Simulation summary

Compound; System; Theory; ¹⁴N nuclear quadrupole coupling constant [MHz]; Integrated spin magnetization in the atom's Voronoi volume [electrons]
aluminum nitride; Fe substituting for Al (FeAl), charge 0, spin 5/2, about C3v symmetry, nucleus: N with 3 Al at 1.88 Å and 1 Fe at 1.97 Å, 1.97 Å from the atom with the most spin; r²SCAN on HSE06 geometries; 0.34; 0.193